compound & symmetry & system & functional & remark & distance between Si and its nearest neighbor O in the +1 charge state [Å] & Si displacement from the ideal lattice site, charge state +1 [Å] \\
\hline
α-quartz GeO2 & P3121, no. 152 & silicon dopant on a germanium site (Si_Ge) & r2SCAN & this charge state isn't settled & 1.60 & 0.10 \\